Computed values

Within r2SCAN+U, Lu7BiMo4O24 (C2) is found to have a κL along a at 300 K (BTE, r2SCAN+U) of 1.90 W m-1 K-1, a b-axis κL at 300 K from the phonon BTE with r2SCAN+U of 1.88 W m-1 K-1, a phonon thermal conductivity in the c direction at 300 K from the BTE with r2SCAN+U force constants of 2.38 W m-1 K-1, a lattice thermal conductivity along the most conductive direction at 300 K (BTE, r2SCAN+U) of 2.57 W m-1 K-1, a r2SCAN+U BTE phonon MFP at 50% thermal conductivity accumulation at 300 K of 21.4 nm and a four-phonon scattering fraction for heat-carrying modes at 300 K from the Boltzmann transport equation with r2SCAN+U of 7.5 %. Th₅Sb₃ (#123) was studied in r2SCAN, where its net magnetic moment μ equals 0.00 μ_B/atom.